| crystal | symmetry | functional | result |
|---|---|---|---|
| Fr2AgNbS4 | Fddd | r²SCAN+rVV10 | shortest Nb–S distance 2.30 Å; shortest Ag–S distance 2.53 Å; shortest Fr–S distance 3.58 Å |
| Cs2RbTiCl6 | C2/m | r²SCAN+U+rVV10 | formation energy per atom -2.18 eV atom⁻¹ |
| MgCuSn2As4 | I-4 | r²SCAN+rVV10 | stiffness matrix element C11 75.5 GPa; stiffness matrix element C12 54.0 GPa; stiffness matrix element C13 53.8 GPa; stiffness matrix element C33 79.3 GPa; stiffness matrix element C44 24.5 GPa; stiffness matrix element C66 25.4 GPa |
| Cu2MnPaO6 | P1 | r²SCAN+U | energy offset ΔE to the next same-spin valence band 0.21 eV |